Simulation summary

* YGaN2 (P3m1): r2SCAN elastic constant C33 228.1 GPa, elastic constant C44 25.77 GPa, Poisson's ratio (Hill average) 0.362, longitudinal speed of sound in a polycrystal 6.003 km/s, transverse speed of sound in a polycrystal 2.793 km/s, elastic Debye temperature 381.7 K
* LuAg4 (No. 87): PBEsol elastic constant C33 130.3 GPa, elastic constant C44 61.94 GPa, Poisson's ratio (Hill average) 0.341, longitudinal speed of sound in a polycrystal 3.758 km/s, transverse speed of sound in a polycrystal 1.847 km/s, elastic Debye temperature 235.4 K
* Zr6O2N (No. 162): r2SCAN elastic constant C33 319.1 GPa, elastic constant C44 92.64 GPa, Poisson's ratio (Hill average) 0.252, longitudinal speed of sound in a polycrystal 6.746 km/s, transverse speed of sound in a polycrystal 3.886 km/s, elastic Debye temperature 507.7 K
* Al3MoRu2 (No. 123): PBEsol elastic constant C33 282.3 GPa, elastic constant C44 134.0 GPa, Poisson's ratio (Hill average) 0.286, longitudinal speed of sound in a polycrystal 6.684 km/s, transverse speed of sound in a polycrystal 3.659 km/s, elastic Debye temperature 506.8 K
* CdZnSSe (P63mc): PBEsol elastic constant C33 109.7 GPa, elastic constant C44 18.45 GPa, Poisson's ratio (Hill average) 0.345, longitudinal speed of sound in a polycrystal 4.248 km/s, transverse speed of sound in a polycrystal 2.069 km/s, elastic Debye temperature 241.3 K
* Ruddlesden-Popper Ba2ZrO4 (No. 139): PBEsol elastic constant C33 204.2 GPa, elastic constant C44 44.84 GPa, Poisson's ratio (Hill average) 0.286, longitudinal speed of sound in a polycrystal 5.684 km/s, transverse speed of sound in a polycrystal 3.113 km/s, elastic Debye temperature 404.5 K
* RbLaSe2 (R-3m), on the lattice of RbLaS2: HSE06 elastic constant C33 77.02 GPa, elastic constant C44 32.80 GPa, Poisson's ratio (Hill average) 0.299, longitudinal speed of sound in a polycrystal 4.133 km/s, transverse speed of sound in a polycrystal 2.214 km/s, elastic Debye temperature 235.0 K
* Mg2Y3Sn (No. 164), at the lattice parameters of Mg2Y3Al: PBEsol elastic constant C33 135.1 GPa, elastic constant C44 27.37 GPa, Poisson's ratio (Hill average) 0.284, longitudinal speed of sound in a polycrystal 4.582 km/s, transverse speed of sound in a polycrystal 2.518 km/s, elastic Debye temperature 285.8 K
* manganese telluride (MnTe) (No. 194): LDA (remark: not the ground state) elastic constant C33 70.44 GPa, elastic constant C44 43.26 GPa, Poisson's ratio (Hill average) 0.239, longitudinal speed of sound in a polycrystal 3.622 km/s, transverse speed of sound in a polycrystal 2.122 km/s, elastic Debye temperature 254.2 K; vs experimental value: MnTe (hexagonal, P63/mmc): longitudinal speed of sound = 3.32 km/s (306 K, in 40 kOe magnetic field), transverse speed of sound = 1.73 km/s (321 K, in 40 kOe magnetic field), Debye temperature = 160 K
* Ca3SbBrCl2 (No. 123): HSE06 elastic constant C33 79.59 GPa, elastic constant C44 16.48 GPa, Poisson's ratio (Hill average) 0.230, longitudinal speed of sound in a polycrystal 4.552 km/s, transverse speed of sound in a polycrystal 2.695 km/s, elastic Debye temperature 282.1 K
* NiCu6 (No. 148): r2SCAN elastic constant C33 304.4 GPa, elastic constant C44 54.28 GPa, Poisson's ratio (Hill average) 0.336, longitudinal speed of sound in a polycrystal 5.274 km/s, transverse speed of sound in a polycrystal 2.623 km/s, elastic Debye temperature 391.1 K
* Sc4CP2 (No. 139): r2SCAN elastic constant C33 237.6 GPa, elastic constant C44 42.52 GPa, Poisson's ratio (Hill average) 0.258, longitudinal speed of sound in a polycrystal 7.399 km/s, transverse speed of sound in a polycrystal 4.229 km/s, elastic Debye temperature 536.1 K
* ZrTa2SiC4 (No. 156): HISS elastic constant C33 281.3 GPa, elastic constant C44 55.70 GPa, Poisson's ratio (Hill average) 0.342, longitudinal speed of sound in a polycrystal 5.991 km/s, transverse speed of sound in a polycrystal 2.939 km/s, elastic Debye temperature 413.2 K
* Cu5PtNi2 (I4/mmm): PBEsol elastic constant C33 238.7 GPa, elastic constant C44 110.5 GPa, Poisson's ratio (Hill average) 0.347, longitudinal speed of sound in a polycrystal 5.063 km/s, transverse speed of sound in a polycrystal 2.453 km/s, elastic Debye temperature 362.9 K
* Sr2IrPt3Al4 (P-4m2): HSE06 elastic constant C33 146.9 GPa, elastic constant C44 47.74 GPa, Poisson's ratio (Hill average) 0.324, longitudinal speed of sound in a polycrystal 4.279 km/s, transverse speed of sound in a polycrystal 2.182 km/s, elastic Debye temperature 271.2 K
* cadmium telluride (CdTe) (No. 160): LDA elastic constant C33 76.02 GPa, elastic constant C44 12.66 GPa, Poisson's ratio (Hill average) 0.350, longitudinal speed of sound in a polycrystal 3.309 km/s, transverse speed of sound in a polycrystal 1.588 km/s, elastic Debye temperature 164.8 K; vs experimental value: CdTe (cubic, F-43m): Debye temperature = 160 K; CdTe (zincblende, F-43m): Poisson's ratio = 0.41, longitudinal speed of sound = 3.35 km/s, transverse speed of sound = 1.7 km/s (300 K)